Simulation summary

Zr5Sb3As (space group P63/mcm) was studied in PBEsol+SOC, where its plasma frequency ωp equals 3.0 eV, its RMS Fermi speed equals 0.33 ×10⁶ m/s, its ħω_ln equals 16 meV, its Allen–Dynes root-mean-square phonon frequency ω2 equals 18 meV, its Eliashberg function moment 2∫ω α²F(ω) dω equals 180 meV² and its λ-weighted median phonon energy equals 16 meV.
P-type carriers in CdGe2Tm2 (space group P4/mbm) was studied in r2SCAN+SOC (remark: The undoped crystal's own electrons and holes change the coefficient by 10 μV/K or more up to 10²¹ per cm³ at 300 K, up to 10²¹ at 600 K and up to 10²¹ at 900 K, and the second set's often at heavier doping and lower temperature too. Those values, of which some even have their sign reversed, hang on the overlap, and on giving electrons and holes the same relaxation time. r2SCAN can close a real gap. In the DFT code and without spin-orbit coupling, HSE06 gives these bands no gap), where its thermopower at 900 K for a doping level of 1e+18 cm⁻³ equals 7 uV/K, its thermopower at 900 K for a doping level of 1e+19 cm⁻³ equals 7 uV/K, its thermopower at 900 K for a doping level of 1e+20 cm⁻³ equals 7 uV/K and its thermopower at 900 K for a doping level of 1e+21 cm⁻³ equals 8 uV/K.
Mobile electrons in MgS4ScY (space group Imma) was studied in r2SCAN+SOC, where its maximum power factor divided by relaxation time at 300 K equals 7.2 ×10¹⁰ W/(m K² s), its maximum power factor divided by relaxation time at 600 K equals 24 ×10¹⁰ W/(m K² s) and its maximum power factor divided by relaxation time at 900 K equals 42 ×10¹⁰ W/(m K² s).
Within r2SCAN+rVV10, CdCsDySe3 (space group Cmcm) is found to have a specific heat at constant volume at 298 K of 0.225 J/g·K.
Within r2SCAN, Dy2O2S (dysprosium oxysulfide) (space group P-3m1) (at 600 K) is found to have an upper cut-off frequency enclosing 50% of the integrated spectral thermal conductivity κ(ω) for 100 nm grains of 87 cm^-1 and an upper cut-off frequency enclosing 90% of the integrated spectral thermal conductivity κ(ω) for 100 nm grains of 181 cm^-1.
BaCo2O8P2 (space group R-3) was studied in r2SCAN+U and HSE06, where its ωLO,max equals 1168 cm^-1.
Within r2SCAN, Mg2PtSi (space group P6_3/mmc) is found to have a ρ (I ∥ a) at 300 K of 9.0 μΩ cm and a ρc(300 K) of 74 μΩ cm.
TiS (space group P-6m2) was studied in r2SCAN, where its S11 + S12 at 0 K equals 3.58 1/TPa, its 0 K compliance matrix element S13 equals -0.89 1/TPa and its 0 K compliance matrix element S33 equals 3.38 1/TPa.